ωB97M-V/SMD//B3LYP-D4 run on first transition state in the aqueous cleavage of the Si-Cl bond of Si(OSiH3)3-Cl (a cluster model of SiO2 with leftover Cl) by F⁻, 3 further explicit waters, etchant at 1 mol/L, associative path; at this point: Si-F forms finished: Si-Cl Wiberg bond order (bond to the leaving group) = 0.75, intrinsic atomic orbital charge on the central Si = 1.77 e, intrinsic atomic orbital charge on the leaving Cl = -0.44 e, Si-F Wiberg bond order (forming bond) = 0.14
ωB97M-V/SMD//B3LYP-D4 run on solution-phase SiCl2(OH)-Cl (in H2O), starting structure, before any attack on the bond at the dash finished: Si-Cl Wiberg bond order (bond to the leaving group) = 0.89, intrinsic atomic orbital charge on the central Si = 1.42 e, intrinsic atomic orbital charge on the leaving Cl = -0.32 e, HOMO energy = -11.583 eV, LUMO energy (may be a diffuse state) = 0.456 eV
ωB97M-V/SMD//B3LYP-D4 run on second transition state in the aqueous cleavage of the Si-Cl bond of Si(OSiH3)(OH)2-Cl (a cluster model of SiO2 with leftover Cl) by HF, 3 further explicit waters, etchant at 1 mol/L, associative path; at this point: Si-Cl breaks finished: Si-Cl Wiberg bond order (bond to the leaving group) = 0.34, intrinsic atomic orbital charge on the central Si = 1.89 e, intrinsic atomic orbital charge on the leaving Cl = -0.69 e
ωB97M-V/SMD//B3LYP-D4 run on third intermediate in the aqueous cleavage of the Si-Cl bond of SiCl3-Cl by water (helped by HF), 3 further explicit waters, etchant at 1 mol/L, associative path; at this point: adduct finished: Si-Cl Wiberg bond order (bond to the leaving group) = 0.64, intrinsic atomic orbital charge on the central Si = 1.30 e, intrinsic atomic orbital charge on the leaving Cl = -0.46 e, Si-O Wiberg bond order (new bond) = 0.70
ωB97M-V/SMD//B3LYP-D4 run on intermediate in the aqueous cleavage of the Si-Cl bond of Si(SiH3)3-Cl (a cluster model of silicon after a halogen's etch) by F⁻, 3 further explicit waters, etchant at 1 mol/L, associative path; at this point: adduct finished: Si-Cl Wiberg bond order (bond to the leaving group) = 0.24, intrinsic atomic orbital charge on the central Si = 0.47 e, intrinsic atomic orbital charge on the leaving Cl = -0.71 e, Si-F Wiberg bond order (new bond) = 0.46